Compound	Case	Method	Remark	Result
gaseous ZnMe(Me-amd)	name: (N,N'-dimethylacetamidinato)(methyl)zinc	G0W0@ωB97X-D3(BJ)//ωB97X-D3(BJ)	not checked against measurements	binding energy of occupied level 14, counted from the highest, with levels of like energy grouped 16.5 eV; binding energy of occupied level 15, counted from the highest, with levels of like energy grouped 16.5 eV; binding energy of occupied level 16, counted from the highest, with levels of like energy grouped 17.3 eV; binding energy of occupied level 17, counted from the highest, with levels of like energy grouped 21.1 eV; binding energy of occupied level 18, counted from the highest, with levels of like energy grouped 21.2 eV; binding energy of occupied level 19, counted from the highest, with levels of like energy grouped 22.9 eV
amorphous oxide of In and Ga in the atomic ratio 1:2	Ga atom (bonded to 5 O; 3.00 Å from the defect) at interstitial H (charge -1; as H on metal; nearest metals Ga at 1.8 Å, In at 2.0 Å, In at 2.1 Å, Ga at 3.0 Å and Ga at 3.6 Å)	DFT-r2SCAN	not checked against measurements; a learned potential made the glass; usually not the lowest form at this charge; without the cell's charged background, about 0.2 eV higher per unit of positive charge; with the core hole its sign may differ	initial-state gallium 1s core-electron binding energy minus its mean value in the film without defects -0.48 eV; Ga 1s BE shift (initial state only, same atom, defective minus pristine) -0.11 eV
O vacancy near the amorphous La2O3/amorphous HfO2 interface	0.5 Å into the amorphous HfO2 from interface 1, total charge 0, reaction: the O vacancy + H2 → 2 H on its cations	r2SCAN+rVV10	one path at one site in one model; may include a change elsewhere in the stack; a lower spin state wasn't relaxed; not checked against measurements	transition-state energy relative to the isolated neutral site and gas-phase H2 1.41 eV
SiH3(NMe2) adsorbed on fluorinated hexagonal La2O3(0001), with 15.0 F per nm²	adsorbed as the whole molecule, 0.83 per square nanometre	ωB97M-V//r2SCAN+rVV10	not checked against measurements; one of several forms of this termination; the surface is metastable, as it has a lower form	adsorption energy (negative if bound) -1.05 eV
Al0.25Ga0.75N with SiO2 films on its polar faces	Ga atom (bonded to 3 N at 1.93 to 2.00 Å and 1 O at 2.10 Å; 0.0 Å from the defect's centre; 0.7 Å into the Al0.25Ga0.75N from the interface at the metal face (0001) of Al0.25Ga0.75N) at a Ga dangling bond (backed by three N) (charge +1; 0.7 Å into the Al0.25Ga0.75N from the interface at the metal face (0001) of Al0.25Ga0.75N) in a stack	HSE06 ΔSCF	atoms' shifts narrowly missed their lab check; one small model of the interface	change in the same atom's Ga 2p binding energy on introducing the defect 1.64 eV
the reaction CHC* → CH* + C* on Si/Ti-terminated Ti5Si3(0001)	-	harmonic transition-state theory on rev-vdW-DF2	this method missed its lab check on barriers; the program warned about an electronic state; an adsorbed atom has sunk below the surface	log10 of the site-normalized backward rate constant in s⁻¹ at unit coverages, 300 °C -21.7
bare, unpassivated (10-10) AlN	surface Al atom (bonded to 3 N, and to Co of the adsorbate; level with the adsorbate-free surface's top heavy atom) beside intact adsorbed CoCp(CO)2, coverage = 1.08/nm2	HSE06 ΔSCF on r2SCAN+rVV10 geometries	its lab check passed, but had no case like this	binding energy offset of the aluminum 2p3/2 photoemission peak from the substrate's own peak 0.37 eV
perovskite SrTiO3 with 1 Ca for Sr and 1 Hf for Ti in 8 formula units	one quasi-random cell, stress-free, space group P1, pseudocubic axes a ≤ b ≤ c	DFT (LDA)	the same calculation in r2SCAN+rVV10 missed its lab check; the perovskite cell's tilts and polarity may come from its cation order; the cell is polar, so this may be a frozen ferroelectric's response; omits the quantum motion that keeps real SrTiO3 non-polar	frequency of the a-polarised soft phonon 76 1/cm; frequency of the soft mode polarized along b 150 1/cm; soft-mode frequency ω_s in the c direction 35 1/cm; ratio of the soft-mode dielectric strength to the ionic permittivity along a 0.21; soft-mode fraction of the ionic dielectric constant along b 0.14; soft-mode fraction of the ionic dielectric constant along c 0.89
amorphous oxide of Ga and Zn in the atomic ratio 1:1	O atom (of a hydroxyl; neighbours Ga at 1.83 Å (which has 4 O), Zn at 2.00 Å (4 O); H at 1.035 Å; 1.04 Å from the defect) at interstitial H (charge +1; as a hydroxyl; nearest metals Ga at 2.3 Å, Zn at 2.3 Å, Ga at 2.4 Å, Ga at 2.6 Å and Zn at 2.8 Å)	LAK with a full core hole on r2SCAN geometries	such values missed their lab check; a learned potential made the glass	defect-induced shift of the same atom's O K-edge onset 1.85 eV; centre-of-gravity shift of the O K-edge absorption spectrum with respect to the same atom in the defect-free cell 1.02 eV
reaction MoCp(CO)2(NO)* → Mo(cyclo[CCHCHCHCH])(CO)2(NO)* + H* on Mo(110) precovered with 4.6 NH per nm²	surface cell area 1.75 nm²	rev-vdW-DF2	this method missed its lab check on clean surfaces' barriers; the barrier may be far too high, as the path may not begin at the reactant's lowest pose	E_TS − E(gas-phase reactant) -4.19 eV; E_TS(covered) − E_TS(clean), both relative to the gas phase -0.05 eV
gas-phase conversion of Cu(acac) to CuH(CH3O)(acac) by oxidative addition of CH3OH	acac: acetylacetonate	PW6B95-D3(BJ)//ωB97X-D3(BJ)	the same calculation in ωB97M-V missed its lab check on transition metals' reaction enthalpies; a species has a lower, rearranged form	H(products) − H(reactants) at 298 K 105.4 kJ mol⁻¹
Ga vacancy near the interface of coherently strained Al0.5Ga0.5N on GaN(0001)	3.5 Å into Al0.5Ga0.5N from interface 2, N-face GaN (000-1) / Al0.5Ga0.5N, 4-fold N coordination	HISS	one site in one model; shallow levels aren't counted; the defect moves or rebonds away from this site; a broken-symmetry spin state	equilibrium charge state with E_F = E_VBM of GaN 4 e; most stable defect charge when the Fermi energy is at the bottom of the GaN conduction band -3 e